Calculated properties

r²SCAN molecular dynamics predicts that the recoil ejection of F from the surface of initially bare Al(111), then modified (added F: 4.8 per nm²) (kick along the outward normal to the F atom, which has 1 F-Al bond to the surface and is outermost, 0.83 nm² cell at 0 K) (remark: this method missed its lab check on differences between elements' cohesive energies; from the kinematics of one elastic head-on hit from behind, so not a sputtering threshold) has a lowest helium-ion bombardment energy capable of producing the threshold recoil of 13.9 eV, a lowest neon-ion bombardment energy capable of producing the threshold recoil of 7.99 eV, a lowest argon-ion bombardment energy capable of producing the threshold recoil of 9.13 eV, a lowest krypton-ion bombardment energy capable of producing the threshold recoil of 13.2 eV, a lowest xenon-ion bombardment energy capable of producing the threshold recoil of 18.1 eV and an electron beam energy at the knock-on threshold of 65.0 keV.